Formula & Space group & Theory & Remark & Enthalpy of mixing ΔH_mix from the C2/m end members InGa2Se3 and InAl2Se3 [meV per atom] \\
\hline
indium aluminum gallium selenide InAlGaSe3 & Cm & LDA & doubtful: it includes the strain energy of another functional's geometry & -3.676 \\